{"formula": "Mg in place of Ge or Si at the interface of Si0.75Ge0.25 on Si(001)", "case": "1.69×10¹⁴ per cm²", "xc": "HSE06", "remark": "the alloy is an ordered stand-in", "E(Si site, interior of Si) − E(main interface site) [eV]": 0.30, "relative energy (Ge site in the 2nd atomic layer of Si0.75Ge0.25 vs. main interface site) [eV]": 0.10, "relative energy (Si site in the 2nd atomic layer of Si0.75Ge0.25 vs. main interface site) [eV]": 0.00, "energy at the Si site in bulk Si0.75Ge0.25 relative to the main interface site [eV]": -0.05}
{"formula": "interfacial F_i in Si0.5Ge0.5/Si(001)", "case": "1.69×10¹⁴ cm⁻²", "xc": "HSE06", "remark": "the alloy is an ordered stand-in", "interstitial site energy in the bulk-like region of Si, referenced to the main interfacial site [eV]": 0.02, "ΔE (interface interstitial minus main interface site) [eV]": 0.00, "energy change on moving from the main interface site to an interstitial site in the interior of Si0.5Ge0.5 [eV]": 0.09}